| Formula | Symmetry | Theory | Remark | Result |
|---|---|---|---|---|
| hafnium titanium nitride (HfTiN) | Pmn21 | LDA | - | electronic density of states near the Fermi level (within about 0.2 eV) 0.475 states/eV per atom |
| Ba2ZrSnSe6 | P4/mmm | RPBE | - | electronic density of states near the Fermi level (within about 0.2 eV) 0.388 states/eV per atom |
| CrFeCoZn | F-43m | LDA | doubtful | electronic density of states near the Fermi level (within about 0.2 eV) 1.179 states/eV per atom; mean magnitude of the group velocity on the Fermi surface 1.727 10⁵ m/s; DOS spin polarization near EF -57.67 % |
| intermetallic CoRu | R-3m | PBEsol | not the ground state | electronic density of states near the Fermi level (within about 0.2 eV) 1.394 states/eV per atom; mean magnitude of the group velocity on the Fermi surface 4.039 10⁵ m/s |